DFT results

DFT-HSE06 gives neutral antisite tin on the gallium sublattice (Sn_Ga) (4-fold site) in Ba5Ga5Sn (P-6m2, No. 187) (33-atom supercell) a mean density of states in a window of roughly ±0.4 eV centred on E_F of 0.275 states/eV per atom.